{"formula": "CaAl2Si2-type Cd₂BaAs₂", "sg": "P3̄m1", "case": "(101̄1) facet", "xc": "r2SCAN", "ionization potential (IP) [eV]": 3.80}
{"formula": "orthorhombic Cu₃BaO₄", "sg": "Cmmm", "case": "(001) facet", "xc": "r2SCAN", "ionization potential (IP) [eV]": 2.05}
{"formula": "tetragonal HgMgS₂", "sg": "P4̄m2", "case": "(001) facet", "xc": "r2SCAN+rVV10", "ionization potential (IP) [eV]": 6.33}
{"formula": "monoclinic potassium disilicate", "sg": "C2/c", "case": "(101̄) facet", "xc": "r2SCAN", "ionization potential (IP) [eV]": 3.37}
{"formula": "BaSnS2", "sg": "P21/c", "case": "(010) surface", "xc": "r2SCAN", "ionization potential (IP) [eV]": 4.04}
{"formula": "orthorhombic CaLiSb", "sg": "Pnma", "case": "(210) facet", "xc": "r2SCAN+rVV10", "ionization potential (IP) [eV]": 4.32}
{"formula": "rhombohedral WY₆O₁₂", "sg": "R3̄", "case": "(0001) facet", "xc": "r2SCAN+rVV10", "ionization potential (IP) [eV]": 6.18}
{"formula": "orthorhombic bismuth selenite", "sg": "Pnma", "case": "(011) facet", "xc": "r2SCAN", "ionization potential (IP) [eV]": 6.76}